- HfO$_{2}$:(La,Nb) in the polar Pca2₁ phase, on 6.25% and 6.25% of cation sites respectively, (001) film at +2% biaxial strain, one quasi-random Hf28La2Nb2O64 cell, single domain, axis 1 the long one and 3 along the polarization as counted from fluorite: r²SCAN (remark: not checked against measurements) d33,f (clamped film, out-of-plane) -8.44 pm/V
- amorphous indium gallium zinc oxide with an atomic ratio of In:Ga:Zn = 3:1:1, O atom (bonded to 2 In and 1 Ga; 3.84 Å from the defect) at interstitial H (charge +1; as a hydroxyl; nearest metals In at 2.5 Å, Zn at 2.6 Å, In at 2.8 Å, In at 2.8 Å and Zn at 2.8 Å): r²SCAN (remark: such values missed their lab check; a learned potential made the glass; includes a lasting rearrangement of the glass) ¹⁷O quadrupolar coupling constant C_Q -3.35 MHz, η (EFG) 0.85
- Al(C$_{2}$H$_{5}$)I$_{2}$ dissociation into AlI$_{2}$ and C$_{2}$H$_{5}$ on the Al-terminated (110) surface of γ-TiAl: harmonic transition-state theory on optB88-vdW//rev-vdW-DF2 (remark: the same calculation in rev-vdW-DF2 missed its lab check on barriers; the saddle has no imaginary mode on a rigid slab) log10(k$_{f}$/s⁻¹) at 200 °C 9.3, log10(k$_{f}$/s⁻¹) at 300 °C 9.8, log10(k$_{f}$/s⁻¹) at 400 °C 10.1, 300 °C reverse rate constant per site at unit coverages, log10(k/s⁻¹) 10.8, common logarithm of the reaction probability per molecule striking the surface from the gas at 300 °C 0.0
- gaseous Zn(SiH3)2⁺, doublet, cation of: bis(silyl)zinc: ωB97X-D3(BJ) zero-point energy 1.314 eV
- TaPd2 (Immm), (111) top surface, current along [1-10], single crystal with fully diffuse surfaces: r2SCAN + a Boltzmann size-effect model (remark: not checked against measurements; its bulk resistivity comes from a calculation that missed its lab check) line resistivity at 295 K (5 nm CD, aspect ratio 1) 27.3 μΩ cm, line resistivity at 295 K (10 nm CD, aspect ratio 1) 20.1 μΩ cm, line resistivity at 295 K (20 nm CD, aspect ratio 1) 16.3 μΩ cm
- α-Al2O3 (R-3c), P on O's site: HSE (remark: the host's gap may be too narrow; not checked against measurements) (+/0) charge transition level above the VBM 3.64 eV, (+/0) charge transition level below the CBM 4.47 eV, (0/-) charge transition level above the VBM 4.38 eV, (0/-) charge transition level below the CBM 3.73 eV
- Ta(NMe2)5 adsorbed on bare Mo(110), coverage 0.89 per nm², intact: rev-vdW-DF2 (remark: the same calculation in r2SCAN+rVV10 missed its lab check; partly dissociated, with a bond stretched by over 18%; at best metastable, as a reacted form is lower in r2SCAN+rVV10) adsorption energy, negative when adsorption is favourable -2.12 eV
- bare (0001)-oriented ruthenium surface, C atom (bonded to 2 H and 2 C) of intact adsorbed EtCOOH, coverage 0.99 per nm²: RPBE ΔSCF on r2SCAN+rVV10 geometries (remark: not checked against measurements; the hole is probably overscreened in this small cell; a charge-transfer final state, so the main line may lie higher) core-level C 1s binding-energy shift (relative to C bonded to 2 H and 2 C in gaseous EtCOOH, after adding the adsorbate-free surface's work function) -0.59 eV
- single gold atom on the (111) face of platinum, unreacted with the surface: RPBE (remark: the same calculation in r2SCAN+rVV10 missed its lab check) energy required to remove the adatom from the surface to vacuum as a free atom 2.31 eV
- otherwise hydrogen-terminated Si(110) surface, band of the rock of SiH2 bonded to Cl and Si (mixed with the motion of the slab's own bonds; one mode per cell) at the reacting site before the step SiH2Cl* → SiH* + HCl(g) (at two bonded surface atoms (Si-SiH2Cl and Si-H)), 1.3 nm² cell: GGA-PBEsol (remark: not checked against measurements) per-cell infrared absorption intensity for light polarized normal to the surface 0.0 km/mol
- Si–Si bond rupture in aqueous medium with OH⁻ as the etching species (silicon represented by the cluster SiH$_{2}$(OH)–SiH$_{2}$OH), 3 further explicit waters, etchant at 1 mol/L, an alternative to the lowest path found, associative path: DLPNO-CCSD(T)/CBS//B3LYP-D4 plus ωB97M-V/SMD solvation (remark: this method missed its lab check) Gibbs free energy barrier at 25 °C (largest rise from the reactants or any preceding minimum) 58.0 kJ mol⁻¹
- Si dangling bond with three C back bonds near the interface of SiO$_{2}$ on 4H-SiC{0001} polar faces, 0.8 Å into the 4H-SiC from interface 1, the Si face, (0001), of 4H-SiC against SiO2, total charge 0, reaction: Si• + H2 → Si-H + H: HISS + transition-state theory with a kT/h prefactor (remark: one path at one site in one model; the released atom ends up bonded, not free; the same calculation in HSE06 missed its lab check) decadic logarithm of the forward rate constant in 1/s, corrected for zero-point energy, at 125 °C 0.7, decadic logarithm of the forward rate constant in 1/s, corrected for zero-point energy, at 400 °C 5.9, log10 of the backward rate constant in s⁻¹, including ZPE correction, at 125 °C -15.9, log10 of the backward rate constant in s⁻¹, including ZPE correction, at 400 °C -3.9